- AgAuRe<sub>2</sub>O<sub>8</sub> in I-4: LAK (remark: doubtful: it includes the strain energy of another functional's geometry) ΔH<sub>f</sub> -1.39 eV atom⁻¹
- BiSbSeTe2 in R3m, sheet, 1 layer: PET-OMAD-S+D3(BJ) (machine-learned potential) ΔH<sub>f</sub> -0.11 eV atom⁻¹